Simulation summary

According to rev-vdW-DF2, the band of the O-H stretch of hydrogen-bonded OH bonded to Si (2 modes per cell) at the reacting site before the step Hf-O-H* + ZnEt2 → Hf-O-ZnEt* + C2H6 (earlier: HfCl4 binds at O-H and loses Cl as HCl, then H2O replaces the grafted group's Cl with OH, releasing HCl (three times)) on α-cristobalite SiO2(101) slab bearing 4.9 single silanols (≡Si-OH) per square nanometer of surface (in-plane cell area of 1.6 nm²) has a ⟨d⟩ of the stretching bonds of 0.995 Å.